Calculations on SrCa2YPt (#10) with TM yield an electronic DOS in a window of about ±0.4 eV centered on the Fermi energy of 0.803 states/eV per atom.

With HSE06, we obtain for YCo2SiP (#107) an electronic DOS in a window of about ±0.4 eV centered on the Fermi energy of 0.299 states/eV per atom, a spin polarization near EF of 2.57 % and a largest on-site spin moment of 0.972 Bohr magnetons.

Calculations on the (11-20) surface of SrGe2 (R-3m) (6.2 Å film) with optPBE-vdW yield an electron work function of 3.3 eV.

Calculations on the (101) La2Ta2O5Se2 surface (#139) (t_film = 4.0 Å) with HSE06 (remark: doubtful: it includes the strain energy of another functional's geometry) yield a surface formation energy of 0.8 J m-2.

Calculations on the (100) TiRh5Zn2 surface (#139) (t_film = 5.9 Å) with PBEsol yield an electron work function of 4.9 eV.

With SOGGA11, we obtain for the point defect Va(O)^{0} (3-fold site) in BaNiSe2O8 (#148) (vs. pure elements, 36 atoms/cell) (remark: doubtful: it includes the strain energy of another functional's geometry) a defect formation enthalpy ΔHf of 0.3 eV.

With r2SCAN, we obtain for the (001) Y5Bi4S surface (#87) (t_film = 6.1 Å) an electron work function of 3.6 eV.

Calculations on a neutral Al vacancy (next to 9 Al and 3 W) in WAl5 (P-1) (36-atom cell, W-rich) with r2SCAN yield a defect formation enthalpy ΔHf of 1.1 eV.

With PBEsol, we obtain for the point defect Te(I) in a sheet of RhClI2 (1 in every 16 substituted) (remark: doubtful) an ionization energy of 5.5 eV.

With BEEF-vdW, we obtain for the point defect Mg(Ti) in TiCoSi (#189) (doped with 11.1% magnesium) an electronic DOS in a window of about ±0.4 eV centered on the Fermi energy of 0.707 states/eV per atom.

With r2SCAN, we obtain for the (001) tetragonal cesium pertechnetate surface (t_film = 10.4 Å) an electron affinity χ of 3.7 eV.

Calculations on the (010) Li3AlGa2O6 surface (#8) (t_film = 4.6 Å) with LDA yield an ionization energy of 6.4 eV.

Calculations on the point defect Hg(Na) in NaAg3HfS4 (#215) (1 in every 4 substituted) with PBEsol yield a substitution energy E_sub of 3.1 eV.

Calculations on Hf substituting for Ni in L12 PtNi3 (Pm-3m) (1 in 24) with r2SCAN yield an electronic DOS in a window of about ±0.4 eV centered on the Fermi energy of 1.099 states/eV per atom, a spin polarization near EF of -69.45 %, a total spin moment ms of the cell of 20.08 Bohr magnetons and a largest on-site spin moment of 0.932 Bohr magnetons.

Calculations on the (110) Ta2Nb2Ru surface (#139) (t_film = 9.0 Å) with LDA yield a calculated band gap of 0.0 eV.

Calculations on the point defect Va(Zn)^{0} (next to 2 Se and 2 Te) in Cd4Zn2Se5Te (#8) (36-atom simulation cell) with HSE06 yield a calculated largest energy gap near the Fermi level of 0.872 eV, a calculated HOMO-LUMO energy gap ΔEHL of 0.000 eV and a largest on-site spin moment of 0.439 Bohr magnetons.

Calculations on the point defect Sb(Te) (site 6 of 6) in HfMo3Se2Te6 (#156) (1 in every 24 substituted) with rVV10 yield a substitution energy E_sub of 0.8 eV.

Calculations on Rb2MgZn2Se4 (#12) with PET-OMat-S (machine-learned potential) yield a lowest optical phonon frequency at Γ (imaginary shown as negative) of 18.86 cm^-1.

Calculations on CaLaRh4In2 (#187) with r2SCAN yield an electronic DOS in a window of about ±0.2 eV centered on the Fermi energy of 0.547 states/eV per atom.

Calculations on Mg2CdTe3 (#9) with r2SCAN yield a volume per atom of 34 A^3/atom.

Calculations on the point defect Va(O)^{0} (3-fold site) in MnWO4 (manganese tungstate) (#63) (36-atom simulation cell) with PBEsol (remark: not the ground state) yield a total spin moment ms of the cell of 30 Bohr magnetons and a largest on-site spin moment of 4.167 Bohr magnetons.

Calculations on KAg2PSe4 (I-42m) with PET-OMat-S+D3(BJ) (machine-learned potential) (remark: without LO-TO splitting) yield a highest Γ-point phonon frequency of 399 cm^-1.

With PBEsol, we obtain for a neutral C interstitial in Ta5TiC5Si (Cm) (36-atom cell) an electronic DOS in a window of about ±0.4 eV centered on the Fermi energy of 0.341 states/eV per atom.

With PBEsol, we obtain for the (11-20) Zr2AlN surface (#166) (t_film = 9.6 Å) an electron work function of 3.2 eV.